| formula | space group | system | method | remark | result |
|---|---|---|---|---|---|
| bare anatase TiO2(101) | - | ordered monolayer of the thiol C10H5F17S (R-SH → RS* + H*, R = 1H,1H,2H,2H-perfluorodecyl, H* on a surface anion) | r²SCAN+rVV10 on rev-vdW-DF2 geometries | this kind of calculation missed its lab check; at one density or more, protons moved, so the layer isn't quite the equation's product | packing density with the lowest energy per molecule (out of 2.07, 2.58 and 3.45) 2.58 molecules/nm² |
| ionizing electron–Al(NCO)2 collision producing Al(NCO) + NCO⁺ + 2e in the gas phase | - | - | B2GP-PLYP-D3(BJ)//ωB97X-D3(BJ) | not checked against measurements | thermochemical threshold energy at 0 K 15.08 eV |
| cyclo[CH2CHCHCHCHCH]* on Mo(321) | - | - | RPBE//rev-vdW-DF2 | the same calculation in rev-vdW-DF2 missed its lab check | formation energy (against CH4(g) and H2(g)) 5.93 eV |
| WF6 on Ge(100)(2×1) with a single OH and a single H on each dimer, the OH groups aligned on one side of the row | - | coverage 0.78 per nm², intact | rev-vdW-DF2//r²SCAN+rVV10 | not checked against measurements | adsorption energy (negative if bound) -0.70 eV |
| ion-pair production in the gas phase (e + CHFBr2 → CHFBr⁺ + Br⁻ + e) | - | - | CCSD(T)//ωB97X-D3(BJ) | not checked against measurements | thermochemical threshold energy at 0 K 7.78 eV |
| TiO2 in the anatase structure with Ti-site substitution of 1 Hf per 16 f.u. | - | stress-free, space group P-4m2, the ideal anatase cell's axes a ≤ b | PBEsol on r²SCAN+rVV10 geometries | not checked against measurements | mean Born effective charge of Ti along a 6.50 e; mean Born effective charge of Ti along b 6.50 e; mean Born effective charge of Ti along c 5.66 e; mean Born effective charge of Hf along a 5.94 e; mean Born effective charge of Hf along b 5.94 e; mean Born effective charge of Hf along c 5.62 e |
| acidic hydrolysis of Si(OH)3-F with H3O⁺ in aqueous solution (Si–F bond scission) | - | 3 further explicit waters, etchant at 1 mol/L, associative path | ωB97M-V/SMD//B3LYP-D4 | this method missed its lab check; probably too high, as the hydronium must stay beside the bond | gas-phase electronic part of the Gibbs energy barrier at 25 °C 31.2 kJ/mol; continuum solvation part of the Gibbs energy barrier at 25 °C 9.3 kJ/mol; zero-point part of the Gibbs energy barrier at 25 °C 2.8 kJ/mol; thermal enthalpy part of the Gibbs energy barrier at 25 °C -4.5 kJ/mol; entropic (-TΔS) part of the Gibbs energy barrier at 25 °C 59.1 kJ/mol |
| wurtzite GaN | P6_3mc, #186 | rhodium interstitial, net spin 0 μB at charge +3 and 1 μB at charge +2 | HISS | this method missed its lab check | transition level above valence band (+3/+2) 1.17 eV; transition level below conduction band (+3/+2) 2.89 eV |
| amorphous In-Ga-Zn-O (In:Ga:Zn = 1:3:2) | - | O atom (bonded to 1 In and 2 Ga at 1.83 to 2.10 Å), defect-free, quenched sample 5 | r2SCAN | such values missed their lab check; a learned potential made the glass | quadrupole coupling C_Q of ¹⁷O 4.63 MHz; field-gradient asymmetry η 0.41 |
| MnP-type PdSi | - | - | r²SCAN + Boltzmann transport | this method missed its lab check | phonon-limited resistivity at 295 K (along a) 12.2 μΩ cm; phonon-limited resistivity at 295 K (along b) 17.1 μΩ cm; phonon-limited resistivity at 295 K (along c) 16.2 μΩ cm; phonon-limited resistivity at 295 K (averaged over directions) 14.9 μΩ cm |
| amorphous InGaZnO4 | - | In atom (bonded to 5 O; 2.63 Å from the defect) at an O vacancy (charge +2; the missing O was bonded to 1 In, 1 Ga and 2 Zn; nearest metals Zn at 1.9 Å, Ga at 2.4 Å, Zn at 2.5 Å, In at 2.6 Å and Ga at 3.4 Å) | LAK on r²SCAN geometries | such values missed their lab check, which had only other elements; a learned potential made the glass; includes a lasting rearrangement of the glass | quadrupole coupling C_Q of ¹¹⁵In -377 MHz |
| CO adsorbed on Ni/Si-terminated NiSi(010) (axes b < a < c) | - | - | RPBE//rev-vdW-DF2 | the same calculation in rev-vdW-DF2 missed its lab check | adsorption energy (negative if bound) -0.86 eV; formation energy (against CH4(g), H2O(g) and H2(g)) 1.85 eV |
| bare W(110) vs. amorphous Si3N4 (4.3 nm⁻² NH2, 4.3 nm⁻² NH) | - | initial uptake of Mo(C6H6)2 after the inhibitor bis(dimethylamino)dimethylsilane (100 Pa; a layer with a one-molecule gap in each cell wherever it stays), precursor at 10 Pa | transition-state theory on r²SCAN+rVV10 (no better than guessing on published processes) | this method missed its lab check on sticking probabilities; first steps on ideal surfaces, not a film's selectivity; one patch of a glass that a learned potential made; the limits are for a further step that takes 1 s or no time; the slab has a lower form; this approach missed its lab check on selectivity; uptake on Si3N4 may be too low; uptake on W(110) may be too high | lower limit of log10 of the uptake rate on W(110) over that on Si3N4 (150 °C) 16.8; lower limit of log10 of the uptake rate on W(110) over that on Si3N4 (250 °C) 14.5; lower limit of log10 of the uptake rate on W(110) over that on Si3N4 (350 °C) 13.0; upper limit of log10 of the uptake rate on W(110) over that on Si3N4 (150 °C) 20.4; upper limit of log10 of the uptake rate on W(110) over that on Si3N4 (250 °C) 17.4; upper limit of log10 of the uptake rate on W(110) over that on Si3N4 (350 °C) 15.2 |
| [Pd(C6H5N3)(H2O)3]²⁺ complex in water | - | square planar, singlet, ligand bound by 1 ring N, protonated at ring N; ligand, in any protonation state: benzotriazole | ωB97M-V/SMD//B3LYP-D4 with no outer waters | - | Wiberg bond order from Pd to the ligand's ring N 0.47; lowest Wiberg bond order from Pd to water 0.27; highest Wiberg bond order from Pd to water 0.32 |
| perovskite SrTiO3 with 1 La for Sr and 1 N for O in 8 formula units | - | lowest arrangement found, stress-free, space group C2, pseudocubic axes a ≤ b ≤ c | LDA | not checked against measurements; functionals disagree on whether it's polar; the cell is polar, so this may be a frozen ferroelectric's response; omits the quantum motion that keeps real SrTiO3 non-polar; includes local shifts around the defects | ionic polarization from formal charges 4.1 μC/cm² |
| monoclinic HfO2 | P2_1/c, #14 | iron interstitial, charge +3, spin 3/2, about Ci symmetry, nucleus: Hf with 7 O at 2.03 to 2.23 Å, 3.01 Å from the atom with the most spin, mean of 2 alike | HSE06 | hardly checked against measurements for such a metal; the isotropic part lacks core polarization | isotropic ¹⁷⁷Hf hyperfine coupling a 4.53 MHz; axial ¹⁷⁷Hf hyperfine coupling b (A∥ = a + 2b) 0.36 MHz |
| fcc Rh(111) with one adsorbed N atom per cell | - | 100 Å² surface cell | PBEsol + Boltzmann transport | the same calculation in r2SCAN missed its lab check | diffuseness 1 - p of electron scattering (share of drift momentum lost, 0 if specular) 0.777; added resistivity times thickness per surface of a thick film 4.06 μΩ cm nm; diffuse-scattering cross-section per defect 15.5 Å²; rise in resistivity times thickness over the clean surface's, scaled to one defect per nm² 0.81 μΩ cm nm |
| bare Cu(111) surface | - | tetrakis(dimethylamido)hafnium adsorbed on a full inhibitor layer of (dimethylamino)dimethyl(octyl)silane (bound by SiMe2(nOct)(NMe2) → SiC12H28N* + ½ H2; 1.3 per nm²), less one molecule per cell,, 1.48 nm² cell | rev-vdW-DF2//r²SCAN+rVV10 | not checked against measurements | molecular adsorption energy (negative if bound) -1.20 eV |
| reaction MoCl5* + Si* → MoCl4* + SiCl* on Si-terminated tetragonal MoSi2(112) precovered with 16.9 Si per nm² | - | 1.24 nm² cell | rev-vdW-DF2 | this method missed its lab check on clean surfaces' barriers; the surface itself rearranges; the layer rearranges into a lower form than its reference; the layer has a lower arrangement that the search missed | activation barrier from the separately adsorbed reactants 0.77 eV |
| the gas-phase dissociative ionization e⁻ + Se(SiMe3)F → SeF⁺ + SiMe3 + 2 e⁻ | - | - | ωB97M-V//ωB97X-D3(BJ) | not checked against measurements | thermochemical threshold energy at 0 K 13.19 eV |
| substitutional I at the Ta site 4.0 Å below the Al-terminated Al3Ta(110) surface | - | I relaxes off the site | rev-vdW-DF2 | a host atom moved far off its site | height of I above the clean surface's top atoms -2.75 Å; displacement of I from the lattice site 1.23 Å; distance from I to the nearest Al 2.77 Å; distance from I to the nearest Ta 3.00 Å; Bader charge of I -1.04 e; largest displacement of a host atom 1.23 Å |
| wurtzite AlN | P6_3mc, #186 | substitutional carbon on the aluminum site, neutral, 1 unpaired electron, C relaxed off the site, averaged over directions | r²SCAN + T-matrix and Boltzmann transport | this method missed its lab check; leaves out scattering by the defect's spin or reorientation | lattice thermal conductivity at 300 K (1e17 defects/cm³) 344 W/(m K); lattice thermal conductivity at 300 K (1e18 defects/cm³) 341 W/(m K); lattice thermal conductivity at 300 K (1e19 defects/cm³) 311 W/(m K); lattice thermal conductivity at 300 K (1e20 defects/cm³) 196 W/(m K); lattice thermal conductivity at 300 K (1e21 defects/cm³) 77.6 W/(m K) |
| H:Si(111) surface | - | reaction BCl3(g) + H* → BCl2* + HCl(g) (exchange with a surface group; the two bonds swap partners) at a surface Si atom, 1.15 nm² cell | r²SCAN+rVV10 | not checked against measurements | activation barrier (from the adsorbed state) 1.56 eV; transition-state energy (relative to the separated reactants) 1.32 eV; reverse barrier (from the adsorbed products) 0.86 eV; overall barrier (largest rise from any state to a later one, desorption included) 1.56 eV |
| Li2AuIn | F-43m, #216 | r2SCAN structure | PBEsol + Boltzmann transport with a constant mean free path | the same calculation in r2SCAN missed its lab check | apparent carrier density from the size of the mean Hall coefficient at 295 K 10.0 ×10²² cm⁻³; Hall mobility at 295 K per nm of mean free path 0.632 cm²/(V s) |
| gas-phase dissociative ionization e⁻ + ZnMe2(NH3) → ZnMe2 + NH3⁺ + 2 e⁻ | - | - | B2GP-PLYP-D3(BJ)//ωB97X-D3(BJ) | not checked against measurements | thermochemical threshold energy at 0 K 10.30 eV |
| dissociative electron ionisation of an isolated TaCl(NH2) molecule giving neutral Ta(NH2), Cl⁺ and 2 outgoing electrons | - | - | B2GP-PLYP-D3(BJ)//ωB97X-D3(BJ) | not checked against measurements; a ground state's spin is unsure; spin-contaminated | thermochemical threshold energy at 0 K 17.91 eV |
| CaGe | Cmcm | r2SCAN structure, axes c < a < b | HSE06 | - | ballistic conductance per area (across the (111) plane) 0.271 ×10¹⁵ S/m² |
| gas-phase dissociation GaMe3(C2H4) → GaMe2(C2H4) + CH3 | - | - | r²SCAN-D4//ωB97X-D3(BJ) | not checked against measurements | bond dissociation energy at 0 K 2.37 eV |
| gaseous WCl4Br | - | name: bromotetrachlorotungsten | binary-encounter-Bethe (BEB) theory on Hartree-Fock orbitals with an ωB97M-V threshold | not checked against measurements; its ionization threshold is unsure; Hartree-Fock's electronic state may differ from DFT's | total electron-impact ionization cross section at 70 eV 19.3 Å²; total electron-impact ionization cross section at 100 eV 18.6 Å²; total electron-impact ionization cross section at 200 eV 14.5 Å²; total electron-impact ionization cross section at 500 eV 8.39 Å²; total electron-impact ionization cross section at 1000 eV 5.05 Å² |
| decomposition of adsorbed Ir(cyclo[CCHCHCHCH])(1,5-cyclooctadiene) to adsorbed Ir(1,5-cyclooctadiene) and adsorbed cyclo[CCHCHCHCH] on the (211) surface of iridium | - | cod: 1,5-cyclooctadiene | RPBE//rev-vdW-DF2 | this method puts whole depositions too far uphill | reaction energy (each species adsorbed separately) -0.21 eV |
| a-InZnO (In:Zn = 1:1) | - | O atom (bonded to 2 In and 2 Zn; 2.85 Å from the defect) at interstitial H (charge +1; as a hydroxyl; nearest metals Zn at 2.2 Å, Zn at 2.3 Å, In at 2.4 Å, Zn at 2.8 Å and In at 2.9 Å) | r2SCAN | not checked against measurements; a learned potential made the glass; without the cell's charged background, about 0.2 eV higher per unit of positive charge; with the core hole its sign may differ | initial-state O 1s binding-energy shift (relative to its element's mean in the defect-free film) 0.28 eV; initial-state O 1s binding-energy shift (relative to the same atom without the defect) 0.18 eV |
| wurtzite-structure ZnO with 8.33% of its cation sites occupied by Be | - | (0001) film at 0% biaxial strain, one quasi-random Zn44Be4O48 cell | PBEsol | not checked against measurements | static permittivity perpendicular to c (at fixed strain) 9.64; static permittivity along c (at fixed strain) 10.52 |